GGA-PBEsol gives Rh2CdIn [P4/mmm] an electronic DOS in a window of about ±0.2 eV centered on the Fermi energy of 0.355 states/eV per atom, a Fermi velocity averaged over the Fermi surface of 5.636 10⁵ m/s, a GH of 70.33 GPa, an E_Hill of 185.3 GPa, a stiffness matrix element C11 of 226.3 GPa and a stiffness matrix element C12 of 142.5 GPa.
r2SCAN+rVV10 gives cubic Mg-Li-Ag compound Mg2LiAg [Fm-3m] a cell volume per atom of 18 Å3/atom.
HSE predicts that trigonal titanium tin tantalum selenide (TiSnTaSe6) [P3m1] has an electronic DOS in a window of about ±0.2 eV centered on the Fermi energy of 0.264 states/eV per atom.
GGA-PBEsol gives orthorhombic B3PAsSb [Imm2] a longitudinal sound velocity vl (polycrystalline) of 7.574 km s⁻¹, a polycrystalline transverse sound velocity of 4.803 km s⁻¹ and a Debye temperature from elastic constants of 649.5 K.
rVV10 predicts that AlGaO2Cl2 [Pmm2] has a cell volume per atom of 16 Å3/atom.
PBEsol+DMFT predicts that Ti3Pd [Pm-3n] has a largest persistent d-electron local moment in the paramagnet of 0.249 μB, a largest instantaneous d-electron local moment of 1.669 μB and a quasiparticle mass enhancement of 1.243.
GGA-PBEsol gives monoclinic scandium indium yttrium nitride (Sc3In2YN6) [P2/m] an electron effective mass m* of 0.29 m_e.
GGA-PBEsol gives CdZn5O6 [C222] (remark: without LO-TO splitting) a top zone-centre optical mode of 524 1/cm.
GGA-PBEsol gives tetragonal magnesium carbide (MgC2) [P42/mnm] (-0.8% biaxial strain in the (110) plane) an E_strained − E_unstrained of 1.244 meV/atom and an average in-plane normal stress (+ tensile, − compressive) of -1.713 GPa.
HSE predicts that orthorhombic calcium lanthanum silicide (CaLaSi2) [Cmcm] (remark: without LO-TO splitting) has a top zone-centre optical mode of 378 1/cm.
PET-OMat-S (machine-learned potential) predicts that tetragonal ordered Al0.5Ga0.5Sb [P-4m2] has a cell volume per atom of 30 Å3/atom.
HSE gives monoclinic ordered Zr0.5Ti0.5GeSi [C2] an electronic DOS in a window of about ±0.2 eV centered on the Fermi energy of 0.299 states/eV per atom.